Calculated properties

Q: What does BEEF-vdW give for Pb substituting for Si in ScPd5Si in P4/mmm (1 in 4)?
A: The electronic density of states near the Fermi level (within about 0.4 eV) is 0.222 states/eV per atom.

Task: estimate the r2SCAN result for a Mn_Ru center in RuFeRhGa in F-43m, cubic (1 in 8).
Answer: electronic density of states near the Fermi level (within about 0.4 eV) 0.427 states/eV per atom, spin polarization near the Fermi level 28.43 %, net magnetic moment of the simulation cell (spin only) 37.67 Bohr magnetons and highest spin magnetic moment among all atomic sites 3.660 Bohr magnetons

Task: estimate the r2SCAN+rVV10 result for an Ag_Pd center in SrPdIn4 in P21/m, monoclinic (1 in 4).
Answer: electronic density of states near the Fermi level (within about 0.4 eV) 0.345 states/eV per atom

Task: estimate the r2SCAN result for a Pb_Ga center in chromium gallium carbide MAX phase in P63/mmc, hexagonal (1 in 8) (remark: doubtful).
Answer: electronic density of states near the Fermi level (within about 0.4 eV) 0.540 states/eV per atom, spin polarization near the Fermi level 18.62 % and net magnetic moment of the simulation cell (spin only) 21.81 Bohr magnetons

Q: What does r2SCAN give for a Na_Hf center in HfTa3C2 in P-3m1, trigonal (16.7% Na)?
A: The electronic density of states near the Fermi level (within about 0.4 eV) is 0.444 states/eV per atom.

Q: What does r2SCAN give for an Y_Ca center (6-fold site) in Ca3Cu2 in P4/mbm, tetragonal (1 in 18)?
A: The electronic density of states near the Fermi level (within about 0.4 eV) is 0.661 states/eV per atom.

Task: estimate the MS-B86bl result for YCu4 in I4/mmm, tetragonal.
Answer: electronic density of states near the Fermi level (within about 0.4 eV) 0.437 states/eV per atom

Q: What does OFR2 give for a Mo_Sc center (next to 3 C) in Sc8C3O in R-3m, rhombohedral (1 in 16)?
A: The electronic density of states near the Fermi level (within about 0.4 eV) is 0.648 states/eV per atom.

Q: What does r2SCAN give for HfLi3AuHg in P3m1, trigonal?
A: The electronic density of states near the Fermi level (within about 0.4 eV) is 0.501 states/eV per atom and the highest zone-center phonon frequency of the computed cell is 361.8 cm⁻¹.

Q: What does HSE06 give for a Pt_Ru center (site 1 of 3) in Ru7B3 in P63mc, hexagonal (1 in 28)?
A: The electronic density of states near the Fermi level (within about 0.4 eV) is 0.577 states/eV per atom.

Q: What does HISS give for CaIrGa4 in Pmma, orthorhombic?
A: The electronic density of states near the Fermi level (within about 0.4 eV) is 0.204 states/eV per atom.

Q: What does SCAN+rVV10 give for P substituting for B (site 2 of 3) in Mg2Al3B10 in P6/mmm (10% P)?
A: The electronic density of states near the Fermi level (within about 0.4 eV) is 0.117 states/eV per atom.

Q: What does PBEsol give for Al substituting for Ta in AlB2-type TaB2 in P6/mmm (25% Al)?
A: The electronic density of states near the Fermi level (within about 0.4 eV) is 0.278 states/eV per atom.

Task: estimate the PBEsol result for CsRu2P2 in I4/mmm.
Answer: electronic density of states near the Fermi level (within about 0.4 eV) 0.491 states/eV per atom, Voigt–Reuss–Hill shear modulus 34.49 GPa, Hill Young's modulus EH 85.90 GPa, elastic constant C11 136.4 GPa, elastic constant C12 84.09 GPa and elastic constant C13 22.93 GPa

Task: estimate the r2SCAN+SOC result for Sc4HfRu in P4/mmm, tetragonal.
Answer: electronic density of states near the Fermi level (within about 0.4 eV) 0.949 states/eV per atom

Q: What does PBEsol give for BaSrCaFeO6 in F-43m, cubic?
A: The electronic density of states near the Fermi level (within about 0.4 eV) is 0.492 states/eV per atom, the spin polarization near the Fermi level is -41.29 % and the highest spin magnetic moment among all atomic sites is 2.205 Bohr magnetons.